## CGe3Si4 (P-43m)
HSE06 results
energy of mixing from SiC and SiGe in the F-43m structure: 291.8 meV/atom

## C3GeSi4 (P-43m)
HSE06 results
remark: doubtful: it includes the strain energy of another functional's geometry
energy of mixing from SiC and SiGe in the F-43m structure: 440.0 meV/atom

## CGeSi2 (P-4m2)
LAK results
remark: doubtful: the cell and its end members may not have kept one structure
energy of mixing from SiC and SiGe in the F-43m structure: 505.9 meV/atom